Simulation summary

B in place of Si at the interface of WSi2(110) on Si(111), 1.95×10¹⁴ per cm² / DFT-r2SCAN (remark: the contact is strongly strained; a lone dopant may differ; an idealized interface; this method failed its lab check) / energy difference ΔE for Si-site substitution in bulk-like Si, measured from the main interface site: 1.39 eV / energy change on moving the solute from the main interface site to a substitutional site in the 6th Si atomic layer: 1.24 eV / substitutional impurity energy in the third atomic plane of silicon, referenced to the principal interface site: 0.93 eV / energy at the substitutional site in the second Si atomic layer relative to the main interface site: 0.54 eV / energy change on moving the impurity from the main interface site to the Si site in the first atomic layer of WSi$_{2}$: 0.00 eV / substitutional site energy on the Si site at the interface, relative to the main interface site: 0.24 eV
IrSi(001)/Si(111) interface with Al substituted for Si, sheet concentration of 1.3×10¹⁴ atoms/cm² / DFT-r2SCAN (remark: another sort of site lies lower; the contact is strongly strained; an idealized interface; this method failed its lab check) / energy difference ΔE for Si-site substitution in bulk-like Si, measured from the main interface site: 1.48 eV / energy change on moving the solute from the main interface site to a substitutional site in the 6th Si atomic layer: 1.45 eV / substitutional impurity energy in the third atomic plane of silicon, referenced to the principal interface site: 1.32 eV / E(Si site, 1st atomic layer of Si) − E(main interface site): 0.88 eV / energy change on moving the impurity from the main interface site to the Si site in the first atomic layer of IrSi: 0.21 eV / relative energy (substituting for Ir in atomic layer 3 of IrSi, vs. main interface site): -0.11 eV
NiSi(101)/Si(111) junction with Co replacing Ni at the interface, sheet concentration of 1.95×10¹⁴ atoms/cm² / DFT-r2SCAN (remark: an idealized interface; this method failed its lab check) / energy of an interstitial in bulk Si relative to the main interface site: 2.68 eV / E(Ni site, 2nd NiSi atomic layer) − E(main interface site): 0.00 eV / site energy when replacing nickel in the interior of NiSi, with the main interface site taken as zero: 0.15 eV
interfacial H interstitial, Y$_{3}$Si$_{5}$(0001) on Si(111), sheet concentration of 1.3×10¹⁴ atoms/cm² / DFT-HSE06 (remark: an idealized interface; the same calculation in r2SCAN failed its lab check) / energy of an interstitial in bulk Si relative to the main interface site: 2.60 eV / ΔE (interface interstitial minus main interface site): 0.00 eV / ΔE (interstitial in Y$_{3}$Si$_{5}$ interior minus main interface site): 0.64 eV
Na interstitial at the interface between Si$_{0.5}$Ge$_{0.5}$ and the Si(110) substrate, sheet concentration of 1.19×10¹⁴ atoms/cm² / DFT-r2SCAN (remark: the alloy is an ordered stand-in) / energy of an interstitial in bulk Si relative to the main interface site: 0.27 eV / ΔE (interface interstitial minus main interface site): 0.00 eV / ΔE (interstitial in Si$_{0.5}$Ge$_{0.5}$ interior minus main interface site): 0.00 eV
Cl interstitial at the interface between Si$_{0.75}$Ge$_{0.25}$ and the Si(001) substrate, sheet concentration of 1.69×10¹⁴ atoms/cm² / DFT-HSE06 (remark: the alloy is an ordered stand-in) / energy of an interstitial in bulk Si relative to the main interface site: 0.07 eV / ΔE (interface interstitial minus main interface site): 0.00 eV / ΔE (interstitial in Si$_{0.75}$Ge$_{0.25}$ interior minus main interface site): 0.00 eV
As substituting for Ge or Si at the SiO$_{2}$/Si$_{0.5}$Ge$_{0.5}$(001) interface, sheet concentration of 1.62×10¹⁴ atoms/cm² / DFT-r2SCAN (remark: energies inside the oxide are probably several eV too high; an idealized interface; this method failed its lab check) / energy change on moving the impurity from the main interface site to the Si site in the first atomic layer of Si$_{0.5}$Ge$_{0.5}$: 3.01 eV / site energy when replacing silicon in the interior of SiO$_{2}$, with the main interface site taken as zero: 6.25 eV / site energy when replacing oxygen in the interior of SiO$_{2}$, with the main interface site taken as zero: 0.77 eV
substitutional P on Ge or Si sites at the Si$_{0.5}$Ge$_{0.5}$/Si(111) interface, sheet concentration of 1.95×10¹⁴ atoms/cm² / DFT-HSE06 (remark: the alloy is an ordered stand-in) / energy difference ΔE for Si-site substitution in bulk-like Si, measured from the main interface site: 0.00 eV / substitutional impurity energy in the third atomic plane of silicon, referenced to the principal interface site: 0.00 eV / energy at the substitutional site in the second Si atomic layer relative to the main interface site: 0.01 eV / site energy when replacing germanium in the interior of Si$_{0.5}$Ge$_{0.5}$, with the main interface site taken as zero: 0.11 eV
N substituting for Si at the Si(111)/SiO$_{2}$ interface (abrupt model), sheet concentration of 1.95×10¹⁴ atoms/cm² / DFT-r2SCAN (remark: another sort of site lies lower; energies inside the oxide are probably several eV too high; an idealized interface; this method failed its lab check) / substitutional site energy on the O site at the interface, relative to the main interface site: -0.54 eV / site energy when replacing oxygen in the interior of SiO$_{2}$, with the main interface site taken as zero: 0.30 eV / site energy when replacing silicon in the interior of SiO$_{2}$, with the main interface site taken as zero: 12.78 eV
P in place of Ge at the interface of GeO2 on Ge(001), 1.55×10¹⁴ per cm² / DFT-r2SCAN (remark: a nearly equal site gives another shift; energies inside the insulator are largely the cost of charging the slab; an idealized interface; this method failed its lab check) / energy difference ΔE for Ge-site substitution in bulk-like Ge, measured from the main interface site: 1.53 eV / energy change on moving the solute from the main interface site to a substitutional site in the 6th Ge atomic layer: 1.54 eV / substitutional impurity energy in the third atomic plane of germanium, referenced to the principal interface site: 1.56 eV / E(Ge site, 1st atomic layer of Ge) − E(main interface site): 1.15 eV / substitutional site energy on the Ge site at the interface, relative to the main interface site: 0.00 eV / site energy when replacing germanium in the interior of GeO$_{2}$, with the main interface site taken as zero: 0.54 eV
interfacial O interstitial, TiGe$_{2}$(010) on Ge(001), sheet concentration of 1.24×10¹⁴ atoms/cm² / DFT-r2SCAN (remark: another sort of site lies lower; the contact is strongly strained; an idealized interface; this method failed its lab check) / energy of an interstitial in bulk Ge relative to the main interface site: 2.18 eV / energy change on moving the impurity from the main interface site to the Ge site in the first atomic layer of TiGe$_{2}$: -0.56 eV / ΔE (interface interstitial minus main interface site): 0.00 eV / ΔE (interstitial in TiGe$_{2}$ interior minus main interface site): 1.91 eV
Al(001)/Ge(001) contact with an interfacial Cl interstitial, sheet concentration of 1.55×10¹⁴ atoms/cm² / DFT-HSE06 (remark: another sort of site lies lower; a lone dopant may differ; an idealized interface; the same calculation in r2SCAN failed its lab check) / energy of an interstitial in bulk Ge relative to the main interface site: 2.26 eV / ΔE (interface interstitial minus main interface site): 0.00 eV / energy of an interstitial in bulk Al relative to the main interface site: 2.67 eV